K5AuBr4 [C2/m] was studied in r2SCAN + spin-orbit coupling, where its r2SCAN gap with the coupling equals 3.67 eV. KAg2Hg2F7 [Imm2] was studied in r2SCAN + spin-orbit coupling, where its r2SCAN gap with the coupling equals 0.65 eV. PdK3H3 [P4_2/mnm] was studied in r2SCAN + spin-orbit coupling, where its r2SCAN gap with the coupling equals 2.03 eV. AuCaSrAs [F-43m] was studied in r2SCAN + spin-orbit coupling, where its r2SCAN gap with the coupling equals 0.52 eV. Within r2SCAN + spin-orbit coupling, C14H17BrN2 [P2_1] is found to have a r2SCAN gap with the coupling of 3.87 eV. AgBa2P [R-3m] was studied in r2SCAN + spin-orbit coupling, where its r2SCAN gap with the coupling equals 0.86 eV. HfP2S6 [R3] was studied in r2SCAN + spin-orbit coupling, where its r2SCAN gap with the coupling equals 2.24 eV. Ca3Te2Se [P-3m1] was studied in r2SCAN + spin-orbit coupling, where its r2SCAN gap with the coupling equals 1.63 eV. TlAuI4O12 [C2] was studied in r2SCAN + spin-orbit coupling, where its r2SCAN gap with the coupling equals 2.25 eV. Within r2SCAN + spin-orbit coupling, Ag4BaSe3 [Cmcm] is found to have a r2SCAN gap with the coupling of 0.42 eV. Sn3Sb4 [P-43m] was studied in r2SCAN + spin-orbit coupling, where its r2SCAN gap with the coupling equals 0.09 eV. Rb2CdGeTe4 [I-42m] was studied in r2SCAN + spin-orbit coupling, where its r2SCAN gap with the coupling equals 0.65 eV.